Crystal; Functional; N-C separation at the saddle point for the dissociating bond [angstrom]; Magnitude of the TS imaginary frequency with the slab atoms held fixed [cm^-1]; net atomic Bader charges summed over the adsorbate in the transition state [e]; Zero-point energy contribution to the forward activation barrier [eV]
the reaction CH2C(O)CHNC* → CH2C(CH)O* + CN* on Cu(111); rev-vdW-DF2; 2.43; 124; -1.10; -0.10